Computed values

compound; space group; case; method; remark; result
Hf4GeC2P; P-6m2; (11-20) surface, 5.0 Å film; PBEsol; -; density of states N(E) averaged over approximately EF ± 0.2 eV 0.576 states/eV per atom
Cu1 Sb1 Se3 Sn1; P21/m, #11; neutral interstitial tin (Sn_i), 24-atom cell; PBEsol; -; computed HOMO-LUMO energy gap ΔEHL 0.000 eV
ordered TaWS1.5Se2.5; P3m1, #156; neutral selenium on the tungsten site (Se_W) (site 1 of 2), 48-atom cell; r2SCAN+SOC; -; density of states N(E) averaged over approximately EF ± 0.4 eV 0.379 states/eV per atom
Al4 Ca1 Ni2 Sc1 (010) surface; Amm2, #38; 6.0 Å film; r2SCAN; -; surface energy per unit area 1.62 J/m2
ordered AlP0.2As0.2Sb0.6 (11-20) surface; R3m, #160; 6.3 Å film; HSE12; -; computed minimum direct band gap 0.872 eV
Ru5 Si4 Ta1; -; slab cut parallel to the (101) plane, about 9 Å thick (on the ordered crystal's own axes); HSE06; -; density of states N(E) averaged over approximately EF ± 0.2 eV 0.260 states/eV per atom
CsRbO2Cl; Cm; -; r2SCAN; -; "lattice parameter a 7.726 Å; b 4.911 Å; length of lattice vector c 8.074 Å; theoretical density 3.234 g cm⁻³; mean nearest-neighbour (NN) spacing 2.396 Å; angle between the a and c axes of the conventional cell 106.6 degrees"
Al5 La3 Ni1; P31m, #157; neutral nickel on the aluminum site (Ni_Al) (9-fold site), 27-atom cell, from the pure elements; MACE-MPA-0 (machine-learned potential); -; E_form 0.06 eV
Li2CaThTe4; P2/m; -; HSE06; -; "computed widest gap in the density of states around EF 1.588 eV; computed HOMO-LUMO energy gap ΔEHL 1.588 eV"
Hf4AuGeN2; P-6m2; -; MACE-MPA-0 (machine-learned potential); -; mean atomic volume 15.6 Å³/atom
Ba5 Nb2 O15 Ta2; P3m1, #156; -; r2SCAN+rVV10; doubtful: it includes the strain energy of another functional's geometry; enthalpy of formation -3.32 eV/atom
Ag2 S2 Sr1 (0001) surface; P-3m1, #164; 6.9 Å film; HSE06; -; computed minimum direct band gap 1.992 eV
Pd1 Ta5 W4 (101) surface; P4/mmm, #123; 12.7 Å film; r2SCAN; -; surface energy per unit area 3.33 J/m2
HfRu2Ge; Fm-3m; (110) surface, 4.4 Å film; r2SCAN; -; density of states N(E) averaged over approximately EF ± 0.2 eV 0.639 states/eV per atom
In3 Mg12 Pd1; P4/mmm, #123; substitutional calcium impurity at the magnesium site (Ca_Mg) (site 1 of 5), 4.17% Ca; LDA; -; density of states N(E) averaged over approximately EF ± 0.4 eV 0.432 states/eV per atom
InAsS3; -; sheet; r2SCAN; -; E_vac − E_CBM 4.74 eV
Co3 Ga1 Hf3; Cmcm, #63; substitutional tin impurity at the gallium site (Sn_Ga), 1 in 6; r2SCAN; -; substitutional energy 0.81 eV
Co3 Ga4 (0001) surface; R-3m, #166; 12.8 Å film; r2SCAN+rVV10; -; computed electronic band gap 0.00 eV
ordered Sn0.125Ge0.75Si0.125; Cm, #8; neutral germanium vacancy (V_Ge) (site 6 of 6), 32-atom cell, from the pure elements; PET-MAD-S 1.6 (machine-learned potential); -; E_form 2.77 eV
As1 Cu4 Ge3 La2; P4mm, #99; substitutional bismuth impurity at the germanium site (Bi_Ge) (site 1 of 3), 1 in 9; HSE06; -; substitutional energy 0.87 eV
Y2RuFe3; P63/mmc; (10-10) surface, 13.1 Å film; HSEsol; doubtful; E_vac − EF 2.85 eV
Ag3 Al2 Ga1; Pmmn, #59; neutral aluminum vacancy (V_Al), 24-atom cell, from the pure elements; r2SCAN; doubtful; E_form 0.56 eV
Ru1 Ta2; Cmcm, #63; neutral tantalum vacancy (V_Ta) (next to 4 Ru and 10 Ta), 36-atom cell; r2SCAN; -; density of states N(E) averaged over approximately EF ± 0.4 eV 0.703 states/eV per atom
La1 Mg1 Pd4 Sc2 (11-20) surface; R-3m, #166; 4.6 Å film; PET-OMAD-S (machine-learned potential); -; surface energy per unit area 1.07 J/m2